## Sn4Sb2P in R-3m
Eliashberg theory (on r2SCAN's linear response, with PBEsol's spin-orbit correction) results
product λ⟨ω²⟩ of EPC constant and mean square phonon frequency in r2SCAN, with any SOC correction: 111 meV²
logarithmic average phonon frequency ω$_{log}$ in r2SCAN, including any spin-orbit correction: 10.6 meV